{"formula": "CsK2InCl4", "sg": "P2/m", "xc": "HSE06", "remark": "without LO-TO splitting", "highest zone-center phonon frequency [cm⁻¹]": 150}